## amorphous germanium-tellurium-selenium (28 at.% Ge, 60 at.% Te and 12 at.% Se)
r2SCAN+rVV10 results
remark: a learned potential made the glass; this method failed its lab check; its conductivities tend to be low
Allen-Feldman thermal conductivity (100 K): 0.121 W/(m K)
Allen-Feldman thermal conductivity (150 K): 0.125 W/(m K)
Allen-Feldman thermal conductivity (200 K): 0.127 W/(m K)
Allen-Feldman thermal conductivity (250 K): 0.128 W/(m K)
Allen-Feldman thermal conductivity (400 K): 0.129 W/(m K)
Allen-Feldman thermal conductivity (500 K): 0.129 W/(m K)

## a-SiB:H (77 at.% Si, 18 at.% B and 5 at.% H, ρ = 2.435 g/cm³)
r2SCAN+rVV10 results
remark: a learned potential made the glass; this method failed its lab check; its conductivities tend to be low
Allen-Feldman thermal conductivity (600 K): 0.792 W/(m K)

## amorphous germanium-antimony-selenium (31 at.% Ge, 7 at.% Sb and 62 at.% Se)
r2SCAN+rVV10 results
remark: a learned potential made the glass; this method failed its lab check; its conductivities tend to be low
Allen-Feldman thermal conductivity (600 K): 0.152 W/(m K)

## amorphous Ge22In13Se65
r2SCAN+rVV10 results
remark: a learned potential made the glass; this method failed its lab check; its conductivities tend to be low
Allen-Feldman thermal conductivity (100 K): 0.145 W/(m K)
Allen-Feldman thermal conductivity (150 K): 0.155 W/(m K)
Allen-Feldman thermal conductivity (200 K): 0.160 W/(m K)
Allen-Feldman thermal conductivity (250 K): 0.162 W/(m K)
Allen-Feldman thermal conductivity (400 K): 0.165 W/(m K)
Allen-Feldman thermal conductivity (500 K): 0.165 W/(m K)

## a-SiB0.563N0.521 (ρ = 2.576 g/cm³)
r2SCAN+rVV10 results
remark: a learned potential made the glass; this method failed its lab check; its conductivities tend to be low
Allen-Feldman thermal conductivity (100 K): 0.439 W/(m K)
Allen-Feldman thermal conductivity (150 K): 0.638 W/(m K)
Allen-Feldman thermal conductivity (200 K): 0.770 W/(m K)
Allen-Feldman thermal conductivity (250 K): 0.856 W/(m K)
Allen-Feldman thermal conductivity (400 K): 0.985 W/(m K)
Allen-Feldman thermal conductivity (500 K): 1.02 W/(m K)

## amorphous arsenic-tellurium-selenium (50 at.% As, 16 at.% Te and 34 at.% Se)
r2SCAN+rVV10 results
remark: a learned potential made the glass; this method failed its lab check; its conductivities tend to be low
Allen-Feldman thermal conductivity (100 K): 0.130 W/(m K)
Allen-Feldman thermal conductivity (150 K): 0.137 W/(m K)
Allen-Feldman thermal conductivity (200 K): 0.140 W/(m K)
Allen-Feldman thermal conductivity (250 K): 0.142 W/(m K)
Allen-Feldman thermal conductivity (400 K): 0.143 W/(m K)
Allen-Feldman thermal conductivity (500 K): 0.144 W/(m K)

## a-In37.4Mg3.3O59.3
r2SCAN+rVV10 results
remark: a learned potential made the glass; this method failed its lab check; its conductivities tend to be low
Allen-Feldman thermal conductivity (600 K): 0.907 W/(m K)

## amorphous La39Si36Al25 oxide
r2SCAN+rVV10 results
remark: a learned potential made the glass; this method failed its lab check; its conductivities tend to be low
Allen-Feldman thermal conductivity (600 K): 0.808 W/(m K)

## a-Hf26Al5.5Ti2.7O65.8
r2SCAN+rVV10 results
remark: a learned potential made the glass; this method failed its lab check; its conductivities tend to be low
Allen-Feldman thermal conductivity (600 K): 1.01 W/(m K)

## a-Al23.9Mg13.8Si4.2O58.1
r2SCAN+rVV10 results
remark: a learned potential made the glass; this method failed its lab check; its conductivities tend to be low
Allen-Feldman thermal conductivity (600 K): 1.67 W/(m K)

## a-Hf17.6Ti7.2Ta4.2Zr3.6O67.4
r2SCAN+rVV10 results
remark: a learned potential made the glass; this method failed its lab check; its conductivities tend to be low
Allen-Feldman thermal conductivity (600 K): 1.04 W/(m K)

## amorphous Hf50La39Si11 oxynitride with 47% N
r2SCAN+rVV10 results
remark: a learned potential made the glass; this method failed its lab check; its conductivities tend to be low
Allen-Feldman thermal conductivity (100 K): 0.372 W/(m K)
Allen-Feldman thermal conductivity (150 K): 0.490 W/(m K)
Allen-Feldman thermal conductivity (200 K): 0.576 W/(m K)
Allen-Feldman thermal conductivity (250 K): 0.638 W/(m K)
Allen-Feldman thermal conductivity (400 K): 0.735 W/(m K)
Allen-Feldman thermal conductivity (500 K): 0.765 W/(m K)

## a-Hf25.8Sc9.1O65.2
r2SCAN+rVV10 results
remark: a learned potential made the glass; this method failed its lab check; its conductivities tend to be low
Allen-Feldman thermal conductivity (100 K): 0.411 W/(m K)
Allen-Feldman thermal conductivity (150 K): 0.577 W/(m K)
Allen-Feldman thermal conductivity (200 K): 0.703 W/(m K)
Allen-Feldman thermal conductivity (250 K): 0.793 W/(m K)
Allen-Feldman thermal conductivity (400 K): 0.938 W/(m K)
Allen-Feldman thermal conductivity (500 K): 0.982 W/(m K)

## a-Hf20.5Ta11O68.5
r2SCAN+rVV10 results
remark: a learned potential made the glass; this method failed its lab check; its conductivities tend to be low
Allen-Feldman thermal conductivity (100 K): 0.400 W/(m K)
Allen-Feldman thermal conductivity (150 K): 0.549 W/(m K)
Allen-Feldman thermal conductivity (200 K): 0.665 W/(m K)
Allen-Feldman thermal conductivity (250 K): 0.752 W/(m K)
Allen-Feldman thermal conductivity (400 K): 0.900 W/(m K)
Allen-Feldman thermal conductivity (500 K): 0.947 W/(m K)

## amorphous arsenic-tellurium-selenium-sulfur (13 at.% As, 15 at.% Te, 41 at.% Se and 31 at.% S)
r2SCAN+rVV10 results
remark: a learned potential made the glass; this method failed its lab check; its conductivities tend to be low
Allen-Feldman thermal conductivity (100 K): 0.124 W/(m K)
Allen-Feldman thermal conductivity (150 K): 0.129 W/(m K)
Allen-Feldman thermal conductivity (200 K): 0.131 W/(m K)
Allen-Feldman thermal conductivity (250 K): 0.132 W/(m K)
Allen-Feldman thermal conductivity (400 K): 0.134 W/(m K)
Allen-Feldman thermal conductivity (500 K): 0.134 W/(m K)

## a-Al22.6Hf14.5O62.9
r2SCAN+rVV10 results
remark: a learned potential made the glass; this method failed its lab check; its conductivities tend to be low
Allen-Feldman thermal conductivity (100 K): 0.385 W/(m K)
Allen-Feldman thermal conductivity (150 K): 0.588 W/(m K)
Allen-Feldman thermal conductivity (200 K): 0.750 W/(m K)
Allen-Feldman thermal conductivity (250 K): 0.873 W/(m K)
Allen-Feldman thermal conductivity (400 K): 1.08 W/(m K)
Allen-Feldman thermal conductivity (500 K): 1.15 W/(m K)

## a-Ta18.5Lu6.9Si6O68.6
r2SCAN+rVV10 results
remark: a learned potential made the glass; this method failed its lab check; its conductivities tend to be low
Allen-Feldman thermal conductivity (100 K): 0.329 W/(m K)
Allen-Feldman thermal conductivity (150 K): 0.435 W/(m K)
Allen-Feldman thermal conductivity (200 K): 0.513 W/(m K)
Allen-Feldman thermal conductivity (250 K): 0.571 W/(m K)
Allen-Feldman thermal conductivity (400 K): 0.674 W/(m K)
Allen-Feldman thermal conductivity (500 K): 0.710 W/(m K)

## amorphous germanium-tellurium (11 at.% Ge and 89 at.% Te)
r2SCAN+rVV10 results
remark: a learned potential made the glass; this method failed its lab check; its conductivities tend to be low
Allen-Feldman thermal conductivity (600 K): 0.138 W/(m K)

## a-Sn13Zn12.6Mg10.1Ga6.3O58.1
r2SCAN+rVV10 results
remark: a learned potential made the glass; this method failed its lab check; its conductivities tend to be low
Allen-Feldman thermal conductivity (100 K): 0.452 W/(m K)
Allen-Feldman thermal conductivity (150 K): 0.609 W/(m K)
Allen-Feldman thermal conductivity (200 K): 0.718 W/(m K)
Allen-Feldman thermal conductivity (250 K): 0.793 W/(m K)
Allen-Feldman thermal conductivity (400 K): 0.909 W/(m K)
Allen-Feldman thermal conductivity (500 K): 0.943 W/(m K)

## amorphous gallium-germanium-tellurium-selenium (11 at.% Ga, 19 at.% Ge, 58 at.% Te and 12 at.% Se)
r2SCAN+rVV10 results
remark: a learned potential made the glass; this method failed its lab check; its conductivities tend to be low
Allen-Feldman thermal conductivity (600 K): 0.132 W/(m K)

## amorphous germanium-antimony-tellurium-selenium (16 at.% Ge, 19 at.% Sb, 22 at.% Te and 43 at.% Se)
r2SCAN+rVV10 results
remark: a learned potential made the glass; this method failed its lab check; its conductivities tend to be low
Allen-Feldman thermal conductivity (600 K): 0.140 W/(m K)

## a-Hf19Si8.5Al3.9Mg3.9O64.7
r2SCAN+rVV10 results
remark: a learned potential made the glass; this method failed its lab check; its conductivities tend to be low
Allen-Feldman thermal conductivity (100 K): 0.359 W/(m K)
Allen-Feldman thermal conductivity (150 K): 0.498 W/(m K)
Allen-Feldman thermal conductivity (200 K): 0.602 W/(m K)
Allen-Feldman thermal conductivity (250 K): 0.678 W/(m K)
Allen-Feldman thermal conductivity (400 K): 0.806 W/(m K)
Allen-Feldman thermal conductivity (500 K): 0.848 W/(m K)

## amorphous Ta76Ti14Si10 oxide
r2SCAN+rVV10 results
remark: a learned potential made the glass; this method failed its lab check; its conductivities tend to be low
Allen-Feldman thermal conductivity (100 K): 0.360 W/(m K)
Allen-Feldman thermal conductivity (150 K): 0.484 W/(m K)
Allen-Feldman thermal conductivity (200 K): 0.574 W/(m K)
Allen-Feldman thermal conductivity (250 K): 0.640 W/(m K)
Allen-Feldman thermal conductivity (400 K): 0.757 W/(m K)
Allen-Feldman thermal conductivity (500 K): 0.798 W/(m K)

## a-Hf21.7Sr10.8Al2.6Zr2.2O62.6
r2SCAN+rVV10 results
remark: a learned potential made the glass; this method failed its lab check; its conductivities tend to be low
Allen-Feldman thermal conductivity (100 K): 0.370 W/(m K)
Allen-Feldman thermal conductivity (150 K): 0.494 W/(m K)
Allen-Feldman thermal conductivity (200 K): 0.586 W/(m K)
Allen-Feldman thermal conductivity (250 K): 0.651 W/(m K)
Allen-Feldman thermal conductivity (400 K): 0.754 W/(m K)
Allen-Feldman thermal conductivity (500 K): 0.786 W/(m K)